DFT results

crystal & space group & system & method & remark & result & experimental value \\
\hline
3C-carborundum & F-43m & uniaxial [001] strain of +2.4% & WC & - & theoretical smallest direct gap 4.430 eV & unstrained SiC (3C, F-43m): smallest direct gap = 6.0 eV (298 K) \\
Ge3Si3N8 & Pm & (010) in-plane biaxial strain of +2% & HSE06@PBE & - & theoretical smallest direct gap 4.387 eV & - \\
double perovskite Ba2NiMoO6 & - & - & revTPSS & - & net magnetic moment 0.2 μB/atom & - \\
CoZnAl & F-43m & - & DFT (PBEsol) & - & formation energy 0.0 eV/atom & - \\
InAlO3 & R3c & - & MACE-MPA-0+D3(BJ) (machine-learned potential) & - & elastic constant C44 91.20 GPa & - \\
Ge2SiN4 & Pm & -2% uniaxial strain along [010] & DFT-LDA & - & energy relative to the unstrained cell 6.370 meV/atom; uniaxial stress, positive in tension -8.904 GPa & - \\
Ni2AgSn & Fm-3m & - & DFT (PBE) & - & lowest optical phonon at the zone centre (negative if imaginary) 138.6 cm⁻¹ & - \\
Nb2AsP & Imm2 & - & DFT-LDA & doubtful & density of states within about 0.2 eV of the Fermi level 0.186 states/eV per atom & - \\